DFT results

Cd5S3SeTe (R3m), (11-20) surface, 6.4 Å film / PBEsol / avg. NN distance rNN: 2.525 Å / film thickness (nucleus to nucleus): 5.139 Å / minimum interatomic distance: 2.448 Å
Sn3S4Se2 (P-3m1), Br_Se defect, 1/8 substitution / r2SCAN+rVV10 / computed largest energy gap near the Fermi level: 0.984 eV / computed energy of the lowest unoccupied state relative to the highest occupied state: 0.000 eV